Simulation summary

With PBEsol, we obtain for Cd2PI (P3m1) (+3% uniaxial strain along [11-20]) a mean transverse strain ε<sub>trans</sub> of -1.014 %. Calculations on hexagonal Gd2O3 (P-3m1) (-2% uniaxial strain along [11-20]) with PBEsol yield a mean transverse strain ε<sub>trans</sub> of 0.917 %.